- MoSc2Tc7Zr2 (space group No. 156): r2SCAN V/N 17.1 Å³/atom